Simulation summary

formula, space group, system, theory, surface energy [J/m2]
(110)-oriented Ti2Pd3 surface, "Cmcm, No. 63", 8.9 Å film, DFT-r2SCAN, 1.8